Computed values

r²SCAN run on MgZrPd4Zn2 in P4/mmm, tetragonal finished: λ_dip (reflectance) = 560 nm, R_min at the reflectivity dip = 40 %